The neutral V_{Cu} defect in CuFeI4 (C2) (36-atom host supercell) was studied in DFT-PBEsol, where its mean radial shift ⟨Δr⟩ of the defect's first neighbours (negative if inward) equals -0.017 Å and its largest host-atom relaxation distance equals 0.080 Å.

The neutral V_{Ni} defect (next to 3 Sc and 6 Sn) in ScNiSn (P-62m) (27-atom host supercell) was studied in DFT-r2SCAN, where its mean radial shift ⟨Δr⟩ of the defect's first neighbours (negative if inward) equals -0.007 Å and its largest host-atom relaxation distance equals 0.100 Å.